Calculated properties

When a Zn atom (bonded to 4 O; 3.63 Å from the defect) at an O vacancy holding one H (charge -1; as H on metal; the missing O was bonded to 1 Ga and 2 Zn; nearest metals Ga at 1.6 Å, Zn at 2.4 Å, Zn at 2.8 Å, Zn at 3.3 Å and Ga at 3.3 Å) in a-InGaZnO4 at a low density of 5.53 g/cm³ is calculated with LAK on r2SCAN geometries (remark: such values missed their lab check; a learned potential made the glass; metals trap two of the electrons, and in HSE06 such forms are almost never as stable as charge +1), the C_Q(⁶⁷Zn) is 24.1 MHz.